Simulation summary

crystal & space group & functional & result & measured \\
\hline
orthorhombic Zn$_2$VN$_3$ & Cmc2$_1$ & r2SCAN & ρ$_{calc}$ 5.40 g/cc; energy above the lowest-energy combination of other phases -125 meV per atom; cohesive energy per atom 4.26 eV atom⁻¹ & - \\
orthorhombic LaAu & Pnma & r2SCAN & ρ$_{calc}$ 10.10 g/cc; energy above the lowest-energy combination of other phases -75 meV per atom; cohesive energy per atom 4.57 eV atom⁻¹; density of states at the Fermi level 0.72 per eV per atom & - \\
Li5Hg3 & P63/mcm & r²SCAN+rVV10 & ρ$_{calc}$ 7.16 g/cc; energy above the lowest-energy combination of other phases 42 meV per atom; cohesive energy per atom 1.58 eV atom⁻¹; density of states at the Fermi level 0.39 per eV per atom & - \\
tetragonal BaAuTl$_2$Bi & I4mm & r2SCAN & ρ$_{calc}$ 9.93 g/cc; cohesive energy per atom 2.88 eV atom⁻¹; density of states at the Fermi level 0.263 per eV per atom & - \\
orthorhombic Li$_3$AuS$_2$ & Ibam & r²SCAN+rVV10 & ρ$_{calc}$ 4.64 g/cc; energy above the lowest-energy combination of other phases -4 meV per atom; cohesive energy per atom 3.63 eV atom⁻¹ & - \\
CaMgGe2O6 & C2/c & r2SCAN & ρ$_{calc}$ 4.28 g/cc; energy above the lowest-energy combination of other phases -18 meV per atom; cohesive energy per atom 5.32 eV atom⁻¹ & - \\
rhombohedral CsRbO & R3m & r²SCAN+rVV10 & ρ$_{calc}$ 4.41 g/cc; energy above the lowest-energy combination of other phases 25 meV per atom; cohesive energy per atom 2.62 eV atom⁻¹ & - \\
tetragonal HgBeS$_2$ & I-42d & r2SCAN & ρ$_{calc}$ 5.91 g/cc; energy above the lowest-energy combination of other phases 45 meV per atom; cohesive energy per atom 3.23 eV atom⁻¹ & - \\
rhombohedral Na$_2$Hf(OH)$_6$ & R-3 & r²SCAN+rVV10 & ρ$_{calc}$ 3.84 g/cc; energy above the lowest-energy combination of other phases 11 meV per atom; cohesive energy per atom 4.47 eV atom⁻¹ & - \\
MgIr2Al2 & I4/mmm & r²SCAN+rVV10 & ρ$_{calc}$ 10.77 g/cc; cohesive energy per atom 5.65 eV atom⁻¹; density of states at the Fermi level 0.331 per eV per atom & - \\
La2Rh3 & Cmce & r2SCAN & ρ$_{calc}$ 9.16 g/cc; energy above the lowest-energy combination of other phases 79 meV per atom; cohesive energy per atom 5.52 eV atom⁻¹; density of states at the Fermi level 0.90 per eV per atom & - \\
PbCl2-type barium bromide chloride & Pnma & r²SCAN+rVV10 & ρ$_{calc}$ 4.54 g/cc; energy above the lowest-energy combination of other phases -21 meV per atom; cohesive energy per atom 4.50 eV atom⁻¹ & BaBrCl (Pnma): density 4.5 g/cm³ (Eu-doped) \\